Computed values

| compound | symmetry | functional | total magnetic moment per atom [μB per atom] |
|---|---|---|---|
| ordered Th₃In₀.₅Al₀.₅ | Fm3̄m | DFT (r2SCAN) | 0.00 |